Formula	System	Theory	Remark	Defect formation energy at the Fermi level of the electrode, relative to Ge and hcp Hf [eV]
Ge_Hf in an MIM capacitor (monoclinic HfO2(010) dielectric, Mo(110) electrodes, 5.6 extra O/nm²)	2.8 Å from the electrode's outer plane at interface 1, at a site bonded to 7 O, 9.4×10¹³ per cm²	DFT-r2SCAN	one site in one model; includes another atom's leaving its site; not checked against measurements	5.85